DFT results

According to DFT (r2SCAN), ZnCaSe2 [No. 166] has a lowest optical phonon at the zone centre (negative if imaginary) of 61.90 cm⁻¹.
At the r2SCAN+rVV10 level, TaAu5 [Cmmm] shows a calculated band gap of 0.0 eV.
According to vdW-DF-cx, B2Al2PSb2As [No. 5] has a calculated band gap of 0.4 eV.
According to DFT (PBEsol), WC-type zirconium monosulfide ((10-10) in-plane biaxial strain of +2%, no out-of-plane cell relaxation) has a lowest optical phonon at the zone centre (negative if imaginary) of 285.5 cm⁻¹.
According to DFT (r2SCAN), YIn3O6 [R3] has a volume of 13 Å³/atom.
At the r2SCAN+SOC level, Zn2Mg2Se3Te [No. 8] shows a volume of 23 Å³/atom.
At the DFT (PBEsol) level, InSb2O4Br [No. 123] shows a formation energy of -1.4 eV/atom.
According to vdW-DF3-opt1, Ti2ZrN3 [No. 123] has a volume of 10 Å³/atom.
At the DFT (r2SCAN) level, Fe6Sn3SiGe2 [Immm] shows a density of states within about 0.4 eV of the Fermi level of 0.596 states/eV per atom, a shear modulus (Hill average) of 27.43 GPa, a Young's modulus (Hill average) of 78.35 GPa, a highest zone-centre vibration of the computed cell of 276.4 cm⁻¹, an energy of mixing from Fe2SnGe and Fe2SnSi in the Fm-3m structure of 4.267 meV/atom and a Poisson's ratio (Hill average) of 0.428.
At the LC-ωPBE level, MoLi2NaF6 [No. 148] shows a lowest optical phonon at the zone centre (negative if imaginary) of 111.0 cm⁻¹.
At the DFT (PBEsol) level, Al3Co4Ge [No. 123] (under biaxial strain of -2% in the (001) plane) shows a density of states within about 0.2 eV of the Fermi level of 0.508 states/eV per atom, a spin polarisation near the Fermi level of 9.54 %, a largest spin moment on one atom of 0.507 μB, an energy relative to the unstrained cell of 7.560 meV/atom and a mean in-plane stress, positive in tension of -5.400 GPa.
At the hybrid DFT (HSE06) level, TaZrAs2 [No. 187] shows a volume of 19 Å³/atom.
According to mTASK, Be3ZnS3Se [P3m1] has a mean electron effective mass of 0.54 m_e.
According to MS2, PtLu2O2 [No. 139] (remark: doubtful: it includes the strain energy of another functional's geometry) has a formation energy of -2.6 eV/atom.
According to mBEEF, In2CaTe4 [No. 87] has a mean electron effective mass of 0.36 m_e.
At the DFT (PBEsol) level, CaCuAgIn [F-43m] (remark: without LO-TO splitting) shows a highest zone-center phonon frequency of 216 cm-1.
According to hybrid DFT (HSE06), NbLi3S3Te [No. 160] has a calculated smallest direct gap of 3.344 eV.
According to PET-OMat-S (machine-learned potential), CaLaSi4 [No. 119] has a formation energy of -0.5 eV/atom.
According to DFT (r2SCAN), double perovskite InNaCs2Br6 has a static dielectric constant of 8.
According to DFT (r2SCAN), AlMoTi2 [No. 225] has an elastic constant C44 of 66.36 GPa, a Poisson's ratio (Hill average) of 0.335, a longitudinal speed of sound in a polycrystal of 6.434 km/s, a transverse speed of sound in a polycrystal of 3.202 km/s and an elastic Debye temperature of 425.2 K.
According to OFR2, Pt2Mo3Ta3 [No. 155] has a density of states within about 0.2 eV of the Fermi level of 0.999 states/eV per atom.
According to DFT (PBEsol), SnHf3Zn4O12 [No. 2] (remark: doubtful: the cell and its end members may not have kept one structure) has an energy of mixing from ZnHfO3 and ZnSnO3 in the Pnma structure of -0.068 meV/atom.
According to DD-PBE0+SOC, Zn3CdBe2Te6 [No. 156] has a calculated smallest direct gap of 1.824 eV.
At the DFT (PBEsol) level, MgNaAsO4 [No. 82] (P = 5 GPa) shows a calculated band gap of 4.1 eV.